Calculated properties

W2Ta2C3 [C2/m] by HSE06 -> elastic-constant Debye temperature T_D 494.5 K
YInN2 [Pmn21] by PBEsol -> elastic-constant Debye temperature T_D 322.8 K
CaMg2S3 [Immm] by PBEsol -> elastic-constant Debye temperature T_D 512.1 K
Ag5InF8 [C2/m] by r2SCAN -> elastic-constant Debye temperature T_D 147.2 K
BaMgB2O5 [C2] by HSE12s -> elastic-constant Debye temperature T_D 390.3 K
TiB3N4 [Pm] by HSE06 -> elastic-constant Debye temperature T_D 1140 K
MoPtGe [P21/m] by PBEsol -> elastic-constant Debye temperature T_D 276.7 K
Ti3Ir2AgGaAl2 [Amm2] by PBEsol -> elastic-constant Debye temperature T_D 407.6 K
Ga2Al3P2N3 [R3m] by PBEsol -> elastic-constant Debye temperature T_D 546.1 K
CaMg3H4N4 [P2] by PET-OMat-S (machine-learned potential) -> elastic-constant Debye temperature T_D 595.6 K
Al7P4As3 [R3] by SevenNet-l3i5 (machine-learned potential) -> elastic-constant Debye temperature T_D 423.2 K
SrCa3Au4Sb4 [Fmm2] by PET-OMAD-S (machine-learned potential) -> elastic-constant Debye temperature T_D 203.4 K
Ca2MgO3 [P-3m1] by SG4 -> elastic-constant Debye temperature T_D 687.8 K
AgCuIn2S2Te2 [C2] by PBEsol -> elastic-constant Debye temperature T_D 200.1 K
CsRbAuAs [Ama2] by PET-MAD-S 1.6 (machine-learned potential) -> elastic-constant Debye temperature T_D 107.1 K
Ti2N2O [Cmc21] by PBEsol -> elastic-constant Debye temperature T_D 415.0 K
Cs2LiAgThO4 [Cm] by PBEsol -> elastic-constant Debye temperature T_D 228.3 K
MgScCuZn [F-43m] by optPBE-vdW -> elastic-constant Debye temperature T_D 368.6 K
Cs2MgSiS4 [I-42m] by PBEsol -> elastic-constant Debye temperature T_D 205.4 K
BaGa2PbO6 [R-3] by HISS -> elastic-constant Debye temperature T_D 367.7 K
CuRh3 [I4/mmm] by PBEsol -> elastic-constant Debye temperature T_D 448.7 K
LuRhH6 [R-3m] by PBEsol -> elastic-constant Debye temperature T_D 428.1 K
AgLaTe2 [R-3m] by optB88-vdW -> elastic-constant Debye temperature T_D 151.4 K
La4In4SeS [C2/m] by PBEsol -> elastic-constant Debye temperature T_D 259.5 K
Ga3InP3Sb [Amm2] by MACE-MPA-0 (machine-learned potential) -> elastic-constant Debye temperature T_D 309.4 K
ZrTiBSe [R3m] by PBEsol -> elastic-constant Debye temperature T_D 535.8 K
AgSc3As2Se2 [P-4m2] by PBEsol -> elastic-constant Debye temperature T_D 138.0 K
BaCa4Bi2O2 [Pmm2] by PBEsol -> elastic-constant Debye temperature T_D 223.1 K
Hg3SSe2 [Cc] by PBEsol -> elastic-constant Debye temperature T_D 151.2 K
SrLa2S2H4 [I4/mmm] by SOGGA -> elastic-constant Debye temperature T_D 396.5 K
Zr3VCo2 [Fmm2] by MACE-MPA-0 (machine-learned potential) -> elastic-constant Debye temperature T_D 247.6 K
Cs3RbTe2 [P-4m2] by LDA -> elastic-constant Debye temperature T_D 93.89 K